Computed values

TlTe2 (C2/m)
functional: HSE06
remark: doubtful: it includes the strain energy of another functional's geometry
E_form: -0.1 eV/atom

TaGeAs (P4/nmm)
functional: PBEsol
E_form: -0.4 eV/atom

Mg5PdIn (P4/mmm)
functional: HSE06
E_form: -0.3 eV/atom

Ni2In3Bi (Fmm2)
functional: PBEsol
E_form: -0.1 eV/atom